Simulation summary

## Ca2PdAu (P4/mmm)
HSE03 results
density of states within about 0.4 eV of the Fermi level: 0.388 states/eV per atom

## C11b Ti₂Pd, molybdenum atom occupying a titanium lattice site (MoTi), 1 in every 18 substituted
MACE-MPA-0 (machine-learned potential) results
substitution energy: 0.95 eV

## La2Sc2Ge2N (I4/mmm)
DFT-PBEsol results
density of states within about 0.2 eV of the Fermi level: 0.819 states/eV per atom
shear modulus (Hill average): 52.33 GPa
Young's modulus (Hill average): 130.2 GPa
elastic constant C11: 178.4 GPa
elastic constant C12: 58.26 GPa
elastic constant C13: 35.38 GPa

## rubidium copper telluride RbCuTe₃ (C2/c), (001) slab, 7.7 Å thick
DFT-HSE06 results
remark: doubtful: it includes the strain energy of another functional's geometry
surface energy: 0.06 J/m²

## magnesium cadmium mercury telluride MgCd₂HgTe₄ (R3m), (112̄0) slab, 9.2 Å thick
DFT-r2SCAN results
electron affinity: 3.84 eV

## CrPO₅ (Cc)
DFT-r2SCAN results
largest spin moment on one atom: 0.884 μB

## vanadium zinc nitride V₂ZnN (R3̄m), (112̄0) slab, 4.3 Å thick
DFT-HSE06 results
remark: doubtful: it includes the strain energy of another functional's geometry
surface energy: 2.24 J/m²

## rubidium thallium bromide Rb₂TlBr₃ (Immm), (001) slab, 14.3 Å thick
DFT-HSE06 results
calculated band gap: 4.39 eV

## CsClF₂ (R3̄m), neutral vacancy on the chlorine sublattice (VCl), 32-atom simulation cell
r2SCAN+D4 results
net spin moment of the cell: 1 μB
largest spin moment on one atom: 0.245 μB

## CuAl2-type diiron boride, cadmium atom occupying an iron lattice site (CdFe), 1 in every 16 substituted
DFT-PBEsol results
density of states within about 0.4 eV of the Fermi level: 0.843 states/eV per atom
spin polarisation near the Fermi level: -15.12 %
net spin moment of the cell: 25.08 μB
largest spin moment on one atom: 1.920 μB

## TiNbMo4Ru2 (R-3m), (10-10) surface, 3.8 Å film
DFT-r2SCAN results
surface energy: 2.57 J/m²

## Ga₄Se₃S (C2/m), phosphorus atom occupying a sulfur lattice site (PS), 1 in every 4 substituted
HSE06+D3(BJ) results
remark: doubtful
net spin moment of the cell: 0.500 μB
largest spin moment on one atom: 0.153 μB

## Nb₄Sn₃ intermetallic (I4/mmm), (101) slab, 7.0 Å thick
DFT-r2SCAN results
mean distance to the nearest neighbour: 2.758 Å
distance between the film's outermost nuclei: 6.255 Å
shortest distance between two atoms: 2.665 Å

## BaTiO₃ (barium titanate) (C222₁), yttrium atom occupying a barium lattice site (YBa) (site 1 of 2), 1 in every 6 substituted
DFT-r2SCAN results
net spin moment of the cell: 0.938 μB
largest spin moment on one atom: 0.293 μB

## Mg₂SnGe₂O₈ (C2/m)
DFT-PBEsol results
hole mass (harmonic mean over directions): 2.859 m_e

## CeNiB4 (I4/mmm), neutral B vacancy (4-fold site), 24-atom cell, from the pure elements
DFT-r2SCAN results
defect formation energy: 2.88 eV